At the HSE06 hybrid DFT level, a (001)-oriented surface of Ta2WGe3Si3 in #5 (film thickness 13.2 Å) shows a work function of 4.22 eV.

At the r2SCAN+rVV10 level, a nanosheet of α-tin monoxide (3-layer) shows an electron affinity of 3.84 eV. Experimentally, SnO (P4/nmm) has an electron affinity of 3.8 eV (printed film about 4 nm thick, UPS).

According to r2SCAN+D3(BJ)+SOC, an Al_Ga center in YAu2Ga2 in #139 (substituted fraction x = 1/10) (remark: doubtful: it includes the strain energy of another functional's geometry) has a substitution energy of -0.33 eV.

At the WC level, the (010) surface of Ca2CrSbO6 in P21/c (11.0 Å film) (remark: doubtful: it includes the strain energy of another functional's geometry) shows a surface energy of 0.98 J/m².

According to TM, CdHg3S2Te2 in Amm2 has a formation energy of -0.16 eV per atom.

According to vdW-DF, LaPd5P in #123 has a density of states within about 0.4 eV of the Fermi level of 0.375 states/eV per atom.

According to r2SCAN meta-GGA, a (110)-oriented surface of Ca2Au3Al4Si2 in #65 (film thickness 12.2 Å) has a mean distance to the nearest neighbour of 2.605 Å, a distance between the film's outermost nuclei of 11.21 Å and a shortest distance between two atoms of 2.303 Å.

At the HSE06 hybrid DFT level, MgRuNiAl in #216 shows a density of states within about 0.4 eV of the Fermi level of 0.296 states/eV per atom.

According to LDA+U, PtCoO2 in #166 has a density of states within about 0.4 eV of the Fermi level of 0.179 states/eV per atom.

At the DFT (PBEsol) level, a (110)-oriented surface of NbCo2Cu in #225 (film thickness 8.2 Å) shows a work function of 4.64 eV.

According to DFT (PBEsol), a Sb_As center in La4Ge2As in #122 (substituted fraction x = 1/4) has a substitution energy of 0.54 eV.

At the r2SCAN meta-GGA level, a film, in (010) orientation, of TaMoSi (approximately 12 Å in thickness, {100}-oriented with respect to the parent tetragonal axes) shows a work function of 3.88 eV.

At the r2SCAN meta-GGA level, NbSn in #63 shows a formation energy of -0.10 eV per atom.

At the PET-OMat-S (machine-learned potential) level, a Si_In center (site 1 of 2) in CuZn3InS5 in #1 (substituted fraction x = 1/4) shows a substitution energy of 1.00 eV.

According to DFT-LDA, a (110)-oriented surface of Co3Zn in #123 (film thickness 8.9 Å) has a density of states within about 0.2 eV of the Fermi level of 1.342 states/eV per atom, a spin polarisation near the Fermi level of -67.85 % and a largest spin moment on one atom of 1.797 μB.

According to rMS-RPBEl, GeSeTe in P3m1 has a density of states within about 0.2 eV of the Fermi level of 0.540 states/eV per atom and a mean Fermi velocity of 5.641 10⁵ m/s.

At the DFT-LDA level, As substituting for Te in Ag2ZnSnS3Te in P1 (1 in 4) (remark: doubtful: the moment doesn't fit the electron count, so bands are partly filled on this k-mesh) shows a net spin moment of the cell of 0.662 μB and a largest spin moment on one atom of 0.283 μB.

According to BEEF-vdW, a Ga_Ge center in Hf3Ge in #1 (substituted fraction x = 1/8) has a density of states within about 0.4 eV of the Fermi level of 0.902 states/eV per atom.

At the r2SCAN meta-GGA level, a (001)-oriented surface of NbNi4 in #74 (film thickness 12.2 Å) shows a density of states within about 0.2 eV of the Fermi level of 0.749 states/eV per atom.

According to AM05, a Zn_Mg center in Mg4Rh7As6 in #229 (substituted fraction x = 1/8) has a density of states within about 0.4 eV of the Fermi level of 0.358 states/eV per atom.

According to r2SCAN meta-GGA, GaAl2N3 in #9 has a volume of 10.7 Å³ per atom.

At the AM05 level, a Ga_Si center in CdSnSiO5 in #15 (substituted fraction x = 1/4) shows a net spin moment of the cell of 0.999 μB and a largest spin moment on one atom of 0.189 μB.

At the r2SCAN meta-GGA level, a neutral Ta_Mo center (next to 3 Mo, 2 Ta and 3 W) in Ta4W3Mo4 in #12 (44-atom simulation cell) shows a density of states within about 0.4 eV of the Fermi level of 0.547 states/eV per atom.

According to MACE-MPA-0 (machine-learned potential), Ba2BiSb3 in #12 (remark: doubtful) has an elastic Debye temperature of 95.97 K.